Simulation summary

At the r2SCAN molecular dynamics level, the recoil ejection of HfF from the surface of OH-covered amorphous HfO<sub>2</sub> (6.7 nm⁻²) whose OH was then replaced by F at 5.0 nm⁻² (single trajectory, 17.33 eV kick to the whole HfF group along the outward normal (3 Hf-O and 2 Hf-F surface bonds, Hf 1.91 Å below the topmost atom), 1.19 nm² cell at 0 K, fragment taken as the kicked atoms with the ligands they carried, less any lost on the way) (remark: a learned potential made the glass) shows a kinetic energy of the departing fragment along the normal (at 170.8 fs) of 1.74 eV and a kinetic energy of the departing fragment along the normal (at 218.8 fs) of 1.20 eV.